First-principles data

We ran DD-r2SCANH on GeF₄ (germanium tetrafluoride) [C2/c, #15] and found that its computed minimum direct energy gap is 13.10 eV.

We ran vdW-DF-cx on MgTiF6 [P-31c] and found that its computed minimum direct energy gap is 4.922 eV.